Task: estimate the DFT-PBEsol result for Ga2AlB2N5 [Cm, #8] (remark: without LO-TO splitting).
Answer: maximum zone-center phonon frequency (no LO-TO splitting) 1020 1/cm

Task: estimate the DFT-HSE06 result for mercury telluride (HgTe) [P42/mnm, #136] ((001) plane strained biaxially by +1%).
Answer: theoretical Eg 0.00 eV
Experimentally, unstrained HgTe (phase not stated) has a band gap of 0.0 eV (zero-gap material).